H atom adsorbed on Ir(111) at a CN precoverage of 6.8 nm⁻², surface cell area 1.03 nm² by rev-vdW-DF2 (remark: the layer rearranges into a higher form than its reference, and a lower one may exist; the search may have missed a lower arrangement of the layer) -> shortest bond from adsorbate H to surface Ir 1.60 Å